Computed values

crystal	symmetry	method	near-Fermi-level density of states (DOS, window half-width ≈ 0.2 eV) [states/eV per atom]
TiVTa2C2	P3m1	optB88-vdW	0.628